DFT results

rev-vdW-DF2 gives the reaction Cu(hfac)(vtms)* → Cu(CF3C(O)CC(CF3)O)(vtms)* + H* on Al-terminated θ-CuAl2(001) precovered with 13.7 H per nm² (1.83 nm² cell, hfac: hexafluoroacetylacetonate, vtms: vinyltrimethylsilane, SiC5H12) (remark: the barrier may be far too high, as the path may not begin at the reactant's lowest pose; the surface itself rearranges; the layer rearranges into a higher form than its reference, and a lower one may exist; may include a further rebuilding of the surface) a transition-state C–H bond length for the bond being broken of 1.60 Å, a ν‡ (magnitude of the imaginary frequency, fixed slab) of 1157 1/cm, a net Bader charge of the adsorbate at the transition state of -3.18 e and an E_ZPE(TS) − E_ZPE(IS) of -0.24 eV.
rev-vdW-DF2 gives the reaction Ir(EtCp)(cod)* → Ir(cyclo[CCH2CH2CHCHCH2CH2CH])(EtCp)* + H* on Ir(100) (cod: 1,5-cyclooctadiene) a transition-state C–H bond length for the bond being broken of 1.57 Å, a ν‡ (magnitude of the imaginary frequency, fixed slab) of 947 1/cm, a net Bader charge of the adsorbate at the transition state of 0.29 e and an E_ZPE(TS) − E_ZPE(IS) of -0.19 eV.
rev-vdW-DF2 predicts that the H abstraction step Rh(N,N′-dimethylacetamidinate)(CO)2* → Rh(CH3NC(CH3)NCH2)(CO)2* + H* on rhodium(111) at an Si precoverage of 10.2 nm⁻² (1.57 nm² cell, Me-amd: N,N'-dimethylacetamidinate) has a transition-state C–H bond length for the bond being broken of 1.83 Å, a ν‡ (magnitude of the imaginary frequency, fixed slab) of 684 1/cm, a net Bader charge of the adsorbate at the transition state of -1.15 e and an E_ZPE(TS) − E_ZPE(IS) of -0.18 eV.